Simulation summary

With r2SCAN, we obtain for Na3Sb3O6(AsO4)2 (P21/c) a shear modulus of 58 GPa and a Young's modulus of 144 GPa.